transition-state theory with Eckart tunneling on ωB97M-V//ωB97X-D3(BJ) gives the gas-phase formation of VH(O)Cl2 and SiHCl3 from VOCl3 and SiH2Cl2 via ligand exchange (remark: not checked against measurements) a log10 k_HPL at 100 °C (k in cm³/molecule/s) of -29.2, a log10 k_HPL at 200 °C (k in cm³/molecule/s) of -26.3, a log10 k_HPL at 300 °C (k in cm³/molecule/s) of -24.3 and a log10 k_HPL at 400 °C (k in cm³/molecule/s) of -22.9.
transition-state theory with Eckart tunneling on CCSD(T)//ωB97X-D3(BJ) predicts that the gas-phase ligand exchange IrCl3 + SiH2I2 → IrCl2I + SiH2ClI (remark: not checked against measurements; overstated, as the saddle lies below the reactants; strong spin-orbit coupling is left out; its basis overbinds saddles with such heavy atoms, so the barrier is probably too low) has a log10 k_HPL at 100 °C (k in cm³/molecule/s) of -10.1, a log10 k_HPL at 200 °C (k in cm³/molecule/s) of -11.1, a log10 k_HPL at 300 °C (k in cm³/molecule/s) of -11.8 and a log10 k_HPL at 400 °C (k in cm³/molecule/s) of -12.4.
transition-state theory with Eckart tunneling on ωB97M-V//ωB97X-D3(BJ) predicts that the gas-phase ligand exchange SnCl2 + SiF4 → SnClF + SiClF3 (remark: not checked against measurements) has a log10 k_HPL at 100 °C (k in cm³/molecule/s) of -22.2, a log10 k_HPL at 200 °C (k in cm³/molecule/s) of -20.5, a log10 k_HPL at 300 °C (k in cm³/molecule/s) of -19.4 and a log10 k_HPL at 400 °C (k in cm³/molecule/s) of -18.6.
transition-state theory with Eckart tunneling on ωB97M-V//ωB97X-D3(BJ) gives the gas-phase protolysis Ti(N(CH3)2)3Cp + HCOOH → Ti(N(CH3)2)2(HCOO)Cp + HN(CH3)2 (remark: this method missed its lab check on rates; a lower saddle may exist; overstated, as the saddle lies below the reactants) a log10 k_HPL at 100 °C (k in cm³/molecule/s) of -9.8, a log10 k_HPL at 200 °C (k in cm³/molecule/s) of -10.9, a log10 k_HPL at 300 °C (k in cm³/molecule/s) of -11.9 and a log10 k_HPL at 400 °C (k in cm³/molecule/s) of -12.5.